Calculated properties

trigonal Sr$_3$SiSe in #156, P = 1 GPa
functional: GW (G0W0@LDA)
calculated E$_g$ (direct): 1.159 eV